| Compound | System | Method | Remark | log10(k/s⁻¹) from the adsorbed state at 800 °C | log10(k/s⁻¹) from the adsorbed state at 1000 °C |
|---|---|---|---|---|---|
| chlorine-passivated silicon (001) 2×1 surface having SB steps with rebonded edge atoms | reaction GeH2(g) + Cl* → GeH2Cl* (insertion in a surface bond) at a surface Si atom that is rebonded to a step, 4.73 nm² cell | transition-state theory on r2SCAN+rVV10 | not checked against measurements | 7.7 | 8.6 |